DFT results

The reaction O-H* + O-HfCl3* → (O)2HfCl2* + HCl (later ligand exchange; following O-H* + HfCl4 → O-HfCl3* + HCl; the grafted Hf is bonded to one O and one OH of the surface) on Si(100)-(2×1), with one OH and one H on each dimer, and every OH on the same side of the row (1.18 nm² cell) was studied in r2SCAN+rVV10, where its ZPE correction to Ea equals -0.13 eV and its ZPE contribution to the reaction energy, taken to the separated products equals -0.13 eV.

Within r2SCAN+rVV10, the reaction O-SiH(NMe2)2* + NH3 → O-SiH(NH2)(NMe2)* + HNMe2 (co-reactant's ligand exchange; following O-H* + SiH(NMe2)3 → O-SiH(NMe2)2* + HNMe2; the grafted Si is bonded to one O of the surface) on OH-terminated α-cristobalite SiO2(101), 4.9 single SiOH/nm² (1.63 nm² simulation cell) (remark: the saddle covers only a later part of the step; the saddle may be that of another motion) is found to have a ZPE correction to the activation barrier, relative to the adsorbed state of -0.01 eV and a ΔE_ZPE of the TS with respect to the separated reactants of 0.10 eV.